First-principles data

Within r2SCAN, Zr3FeC (space group Cmcm) is found to have a bulk modulus of 128 GPa.
Within r2SCAN, CrHf3N5 (chromium hafnium nitride) (space group P-6m2) is found to have a volume of 13.0 Å³/atom.
Within r2SCAN, Cu2MoO6 (copper molybdenum oxide) (space group P4_2/mnm) is found to have a formation energy of -1.14 eV/atom.
Within r2SCAN+U, Mg17Mn3V5O25 (magnesium manganese vanadium oxide) (space group Cm) is found to have a largest atomic moment of 4.17 μB, a magnetisation of 0.00 T and a lead of parallel spins over the best other order of -137 meV per magnetic atom.
Fe3Sb2 (iron antimonide) (space group P-3m1) was studied in r2SCAN+rVV10, where its density equals 7.26 g/cm³, its energy above competing phases equals 50 meV/atom and its cohesive energy equals 4.02 eV/atom.
CuMnTeO6 (space group Pna2_1) was studied in r2SCAN+U, where its density equals 6.07 g/cm³ and its energy above competing phases equals 38 meV/atom.
the K-Al-Bi compound KAlBi (space group C2/c) was studied in r2SCAN, where its formation energy equals -0.29 eV/atom.
Within r2SCAN+rVV10, CuTi2SbO6 (space group P-1) is found to have a density of 5.49 g/cm³, an energy above competing phases of 99 meV/atom, a cohesive energy of 5.79 eV/atom and a states at Fermi level of 0.05 per eV per atom.
the Mo-Al compound Mo2Al3 (space group P-3m1) (spin polarization neglected) was studied in r2SCAN, where its density equals 5.08 g/cm³, its cohesive energy equals 4.43 eV/atom and its states at Fermi level equals 0.338 per eV per atom.
VFe2B4 (vanadium iron boride) (space group Immm) was studied in r2SCAN, where its density equals 6.13 g/cm³, its cohesive energy equals 6.02 eV/atom and its states at Fermi level equals 0.379 per eV per atom.
the U-Co-Ga-Al compound U4Co4GaAl (space group P4/m) (element: H) was studied in r2SCAN, where its mean binding energy of H in the voids equals 0.20 eV, its swelling on filling with H equals 12.8 %, its H atoms taken up per formula unit equals 4, its energy above rivals once filled with H equals 187 meV per atom and its volume that each H atom adds equals 5.5 Å³.
Within PBEsol+DMFT at 600 K with a fixed double counting, paramagnetic, the Ti-Mn-Ga compound Ti2Mn3Ga (space group P6_3/mmc) (double counting: fixed, bands: pbesol, kelvin: 600) is found to have a paramagnet's gap by DMFT of 0.0 eV, a mass enhancement by DMFT of 1.43, an electronic heat capacity coefficient γ by DMFT, per formula unit of 16.2 mJ/(mol K²), a paramagnet's largest lasting local moment along one axis by DMFT of 0.41 μB and a largest instantaneous local moment along one axis by DMFT of 2.02 μB.